Q: What does DFT-PBE give for orthorhombic ZrFeGe2 (#71)?
A: The largest local spin magnetic moment μ$_{spin}$ is 1.470 μ_B.